DFT results

formula  space group  case  method  remark  result
orthorhombic B1 Hf2 N1  #63  (010) slab  r²SCAN  -  surface energy 1.72 J/m2
monoclinic Ba2 S2 Se2 Si1  #11  -  r²SCAN+rVV10  -  volume 28.3 Å³/atom
orthorhombic Pd2 S3  #59  -  optB86b-vdW  -  barrier to sliding 4.06 meV/Å²
tetragonal Cu2 Hg1 O4  #88  element: Cu  PBEsol+U+V (U and V by linear response)  -  largest moment of an atom by PBEsol+U+V 0.00 μB
AlAs3O6  Cc  -  G₀W₀@r²SCAN  -  calculated band gap by G0W0 6.18 eV
orthorhombic Ga2 Mg1 N4 Si1  #31  (110) slab, against: InP  HSE06, as a correction to r²SCAN+rVV10  about 0.6 eV more on a face of like energy  ionisation energy by HSE06 5.98 eV; electron affinity by HSE06 1.68 eV
FeCoB  Fmmm  -  r²SCAN  70% if the elements aren't told apart  share of the equilibrium shape on its main form of face 37 %
triclinic La4 Mn1 Ni1 O12 Ti2  #2  -  r²SCAN+U  -  volume 12.5 Å³/atom